We ran RPBE//rev-vdW-DF2 on the reaction Cu(acac)2(g) + 15 H2O2(g) → Cu(s) + 2 CH2CO(g) + 6 CO2(g) + 20 H2O(g) (acac: acetylacetonate) (remark: this method missed its lab check, putting depositions too far uphill) and found that its ΔE_elec of reaction is -45.77 eV, its Gibbs free energy of reaction at 200 °C and 1 bar partial pressure of each gas is -54.38 eV, its Gibbs free energy of reaction at 300 °C and 1 bar partial pressure of each gas is -56.05 eV and its Gibbs free energy of reaction at 400 °C and 1 bar partial pressure of each gas is -57.68 eV. When the reaction 13 AlH(CH3)2(g) + [NiCl2]2(g) → Ni2Al3(s) + 6 Al(CH3)3(g) + 4 Al(CH3)2Cl(g) + 13/2 H2(g) is calculated with RPBE//rev-vdW-DF2 (remark: this method missed its lab check, putting depositions too far uphill), the ΔE_elec of reaction is -14.22 eV, the Gibbs free energy of reaction at 200 °C and 1 bar partial pressure of each gas is -13.84 eV, the Gibbs free energy of reaction at 300 °C and 1 bar partial pressure of each gas is -13.83 eV and the Gibbs free energy of reaction at 400 °C and 1 bar partial pressure of each gas is -13.81 eV. When the reaction Ti(CH3)Cl3(g) + 2/3 Si3H8(g) → TiSi2(s) + 2/3 H2(g) + CH4(g) + 3 HCl(g) is calculated with RPBE//rev-vdW-DF2 (remark: this method missed its lab check, putting depositions too far uphill), the ΔE_elec of reaction is 1.12 eV, the Gibbs free energy of reaction at 200 °C and 1 bar partial pressure of each gas is -0.29 eV, the Gibbs free energy of reaction at 300 °C and 1 bar partial pressure of each gas is -0.58 eV and the Gibbs free energy of reaction at 400 °C and 1 bar partial pressure of each gas is -0.87 eV. When the reaction 1/2 [Cu(Me-amd)]2(g) + 2 [AlH(CH3)2]2(g) → CuAl(s) + Al(Me-amd)(CH3)2(g) + 2 Al(CH3)3(g) + 2 H2(g) (Me-amd: N,N'-dimethylacetamidinate) is calculated with optB88-vdW//rev-vdW-DF2 (remark: this method missed its lab check, putting depositions too far uphill), the ΔE_elec of reaction is -0.93 eV, the Gibbs free energy of reaction at 200 °C and 1 bar partial pressure of each gas is -2.81 eV, the Gibbs free energy of reaction at 300 °C and 1 bar partial pressure of each gas is -3.17 eV and the Gibbs free energy of reaction at 400 °C and 1 bar partial pressure of each gas is -3.53 eV. We ran RPBE//rev-vdW-DF2 on the reaction Rh(acac)(CO)2(g) → Rh(s) + CH2C(OH)CHCO(g) + 1/2 C2H2(g) + 2 CO(g) + H2(g) (acac: acetylacetonate) (remark: this method missed its lab check, putting depositions too far uphill) and found that its ΔE_elec of reaction is 4.81 eV, its Gibbs free energy of reaction at 200 °C and 1 bar partial pressure of each gas is 1.93 eV, its Gibbs free energy of reaction at 300 °C and 1 bar partial pressure of each gas is 1.41 eV and its Gibbs free energy of reaction at 400 °C and 1 bar partial pressure of each gas is 0.90 eV. When the reaction 3/2 [Al(N(CH3)2)3]2(g) + Ni(CH2CHCH2)Cp(g) → NiAl(s) + Al(N(CH3)2)2Cp(g) + Al(CH2CHCH2)(N(CH3)2)2(g) + 5 CH3NCH2(g) + 5/2 H2(g) is calculated with r2SCAN+rVV10//rev-vdW-DF2 (remark: this method missed its lab check, putting depositions too far uphill), the ΔE_elec of reaction is 9.23 eV, the Gibbs free energy of reaction at 200 °C and 1 bar partial pressure of each gas is 2.65 eV, the Gibbs free energy of reaction at 300 °C and 1 bar partial pressure of each gas is 1.49 eV and the Gibbs free energy of reaction at 400 °C and 1 bar partial pressure of each gas is 0.31 eV. We ran rev-vdW-DF2 on the reaction 5 Ti(N(CH3)2)4(g) + 3 SiH4(g) → Ti5Si3(s) + 20 CH3NCH2(g) + 16 H2(g) (remark: this method missed its lab check, putting depositions too far uphill) and found that its ΔE_elec of reaction is 26.29 eV, its Gibbs free energy of reaction at 200 °C and 1 bar partial pressure of each gas is 4.45 eV, its Gibbs free energy of reaction at 300 °C and 1 bar partial pressure of each gas is 0.64 eV and its Gibbs free energy of reaction at 400 °C and 1 bar partial pressure of each gas is -3.21 eV. When the reaction CoCp2(g) + SiCl4(g) + 3 H2(g) → CoSi(s) + 2 CpH(g) + 4 HCl(g) is calculated with optB88-vdW//rev-vdW-DF2 (remark: this method missed its lab check, putting depositions too far uphill), the ΔE_elec of reaction is 1.71 eV, the Gibbs free energy of reaction at 200 °C and 1 bar partial pressure of each gas is 0.96 eV, the Gibbs free energy of reaction at 300 °C and 1 bar partial pressure of each gas is 0.77 eV and the Gibbs free energy of reaction at 400 °C and 1 bar partial pressure of each gas is 0.59 eV. We ran rev-vdW-DF2 on the reaction Ni(CH2CHCH2)2(g) + 3 SiH3Cl(g) → NiSi2(s) + SiCl3CH2CHCH2(g) + CH3CHCH2(g) + 4 H2(g) (remark: this method missed its lab check, putting depositions too far uphill) and found that its ΔE_elec of reaction is -3.22 eV, its Gibbs free energy of reaction at 200 °C and 1 bar partial pressure of each gas is -4.17 eV, its Gibbs free energy of reaction at 300 °C and 1 bar partial pressure of each gas is -4.37 eV and its Gibbs free energy of reaction at 400 °C and 1 bar partial pressure of each gas is -4.57 eV. We ran rev-vdW-DF2 on the reaction 13 Al(CH3CH(CH2)CH3)3(g) + 2 IrF6(g) → Ir2Al9(s) + 4 AlF3(g) + 39 CH3C(CH2)CH3(g) + 39/2 H2(g) (remark: this method missed its lab check, putting depositions too far uphill) and found that its ΔE_elec of reaction is -5.59 eV, its Gibbs free energy of reaction at 200 °C and 1 bar partial pressure of each gas is -44.72 eV, its Gibbs free energy of reaction at 300 °C and 1 bar partial pressure of each gas is -51.68 eV and its Gibbs free energy of reaction at 400 °C and 1 bar partial pressure of each gas is -58.66 eV. When the reaction 7 [Al(CH3)2Cl]2(g) + ZrI4(g) → ZrAl3(s) + 4 Al(CH3)2I(g) + 7 Al(CH3)Cl2(g) + 13 CH3(g) is calculated with RPBE//rev-vdW-DF2 (remark: this method missed its lab check, putting depositions too far uphill), the ΔE_elec of reaction is 28.46 eV, the Gibbs free energy of reaction at 200 °C and 1 bar partial pressure of each gas is 14.96 eV, the Gibbs free energy of reaction at 300 °C and 1 bar partial pressure of each gas is 12.49 eV and the Gibbs free energy of reaction at 400 °C and 1 bar partial pressure of each gas is 10.06 eV. We ran rev-vdW-DF2 on the reaction Pt(CH3)3Cp(g) + 8 H2O(g) → Pt(s) + 8 CO(g) + 15 H2(g) (remark: this method missed its lab check, putting depositions too far uphill) and found that its ΔE_elec of reaction is 12.67 eV, its Gibbs free energy of reaction at 200 °C and 1 bar partial pressure of each gas is 1.14 eV, its Gibbs free energy of reaction at 300 °C and 1 bar partial pressure of each gas is -0.62 eV and its Gibbs free energy of reaction at 400 °C and 1 bar partial pressure of each gas is -2.41 eV. When the reaction MoCp2Cl2(g) + 2 SiH(CH3)3(g) → Mo(s) + 2 SiCl(CH3)3(g) + 2 CpH(g) is calculated with optB88-vdW//rev-vdW-DF2 (remark: this method missed its lab check, putting depositions too far uphill), the ΔE_elec of reaction is -0.78 eV, the Gibbs free energy of reaction at 200 °C and 1 bar partial pressure of each gas is -1.62 eV, the Gibbs free energy of reaction at 300 °C and 1 bar partial pressure of each gas is -1.80 eV and the Gibbs free energy of reaction at 400 °C and 1 bar partial pressure of each gas is -1.98 eV. We ran RPBE//rev-vdW-DF2 on the reaction ZrCp2Cl2(g) + 9/2 SiH2I2(g) → ZrSi2(s) + 2 CpH(g) + 3/2 SiI4(g) + SiCl2(g) + 2 H2(g) + 3 HI(g) (remark: this method missed its lab check, putting depositions too far uphill) and found that its ΔE_elec of reaction is 4.78 eV, its Gibbs free energy of reaction at 200 °C and 1 bar partial pressure of each gas is 2.28 eV, its Gibbs free energy of reaction at 300 °C and 1 bar partial pressure of each gas is 1.80 eV and its Gibbs free energy of reaction at 400 °C and 1 bar partial pressure of each gas is 1.33 eV. When the reaction MoO2Br2(g) + 5 SiH2I2(g) → MoSi2(s) + SiBr2(g) + 2 SiO(g) + 5/2 H2(g) + 5 HI(g) + 5 I(g) is calculated with r2SCAN+rVV10//rev-vdW-DF2 (remark: this method missed its lab check, putting depositions too far uphill), the ΔE_elec of reaction is 14.67 eV, the Gibbs free energy of reaction at 200 °C and 1 bar partial pressure of each gas is 9.16 eV, the Gibbs free energy of reaction at 300 °C and 1 bar partial pressure of each gas is 8.08 eV and the Gibbs free energy of reaction at 400 °C and 1 bar partial pressure of each gas is 7.01 eV. When the reaction IrCp(CO)2(g) → Ir(s) + 5/2 C2H2(g) + 2 CO(g) is calculated with optB88-vdW//rev-vdW-DF2 (remark: this method missed its lab check, putting depositions too far uphill), the ΔE_elec of reaction is 6.21 eV, the Gibbs free energy of reaction at 200 °C and 1 bar partial pressure of each gas is 3.27 eV, the Gibbs free energy of reaction at 300 °C and 1 bar partial pressure of each gas is 2.72 eV and the Gibbs free energy of reaction at 400 °C and 1 bar partial pressure of each gas is 2.17 eV.